First-principles data

With r2SCAN, we obtain for a neutral vacancy on the Al sublattice (V$_\text{Al}$) (site 3 of 3) in ordered In$_{0.25}$Al$_{0.75}$P$_{0.75}$As$_{0.25}$ (Pmm2, No. 25) (32-atom host supercell) an average outward displacement of the defect's nearest neighbors of 0.042 angstrom and a greatest distance moved by any host atom of 0.155 angstrom.

Calculations on a neutral Ga antisite on the Rh site (Ga$_\text{Rh}$) (next to 2 Ga, 2 Pt and 8 Rh) in intermetallic Rh$_{6}$PtGa (C2/m, No. 12) (32-atom host supercell) with r2SCAN yield an average outward displacement of the defect's nearest neighbors of 0.005 angstrom and a greatest distance moved by any host atom of 0.095 angstrom.

Calculations on a neutral Pd vacancy (site 3 of 4) in Pd3Bi (Pmma) (32-atom cell) with r2SCAN yield an average outward displacement of the defect's nearest neighbors of -0.029 angstrom and a greatest distance moved by any host atom of 0.087 angstrom.

With HSE06, we obtain for a neutral Sb antisite on the Al site (Sb$_\text{Al}$) (site 1 of 2) in In$_{2}$GaAl$_{3}$Sb$_{6}$ (indium gallium aluminum antimonide) (Pmm2, No. 25) (48-atom host supercell) an average outward displacement of the defect's nearest neighbors of 0.263 angstrom and a greatest distance moved by any host atom of 0.300 angstrom.

With r2SCAN, we obtain for a neutral vacancy on the Bi sublattice (V$_\text{Bi}$) (6-fold site) in intermetallic Li$_{4}$Ba$_{3}$Bi$_{4}$ (C2/m, No. 12) (33-atom host supercell) an average outward displacement of the defect's nearest neighbors of 0.194 angstrom and a greatest distance moved by any host atom of 0.260 angstrom.

Calculations on a neutral vacancy on the Te sublattice (V$_\text{Te}$) (site 1 of 6) in Ge$_{3}$BiGaTe$_{6}$ (Cm, No. 8) (33-atom host supercell) with rVV10 yield an average outward displacement of the defect's nearest neighbors of 0.296 angstrom and a greatest distance moved by any host atom of 0.316 angstrom.

Calculations on a neutral vacancy on the Nb sublattice (V$_\text{Nb}$) in TaNb$_{2}$Mo$_{2}$Si$_{10}$ (tantalum niobium molybdenum silicide) (Fmmm, No. 69) (45-atom host supercell) with r2SCAN yield an average outward displacement of the defect's nearest neighbors of -0.060 angstrom and a greatest distance moved by any host atom of 0.109 angstrom.

With r2SCAN, we obtain for a neutral vacancy on the S sublattice (V$_\text{S}$) (site 5 of 7) in ordered CdS$_{0.875}$Se$_{0.125}$ (P3m1, No. 156) (48-atom host supercell) an average outward displacement of the defect's nearest neighbors of -0.419 angstrom and a greatest distance moved by any host atom of 0.722 angstrom.